With HSE06@PBE, we obtain for Sb2OS2 (space group C2/m) a calculated smallest direct gap of 1.919 eV.
With PBEsol, we obtain for Fe_Cr in a sheet of GeCrTe₃ (1/6 substitution) an electron affinity of 4.59 eV.
With optB88-vdW, we obtain for neutral C_Si in TaSiC₂ (space group R3m, No. 160) (28-atom supercell, referenced to the pure elements) (remark: doubtful: it includes the strain energy of another functional's geometry) a formation energy of 4.21 eV.
With PET-MAD-S 1.6+D3(BJ) (machine-learned potential), we obtain for ZrPtS₂Se₂ (space group Pm, No. 6) a lowest optical phonon at the zone centre (negative if imaginary) of 41.24 cm⁻¹.